Computed values

compound; symmetry; method; occupation n_5d per La atom; band center ε_5d − E_F of occupied La states [eV]; occupation n_4f per La atom; band center ε_4f − E_F of occupied La states [eV]; occupation n_3d per Zn atom; band center ε_3d − E_F of occupied Zn states [eV]
intermetallic La4Zn2GaAl; R-3m; r2SCAN meta-GGA; 2.4; -1.66; 0.2; -0.91; 9.9; -7.23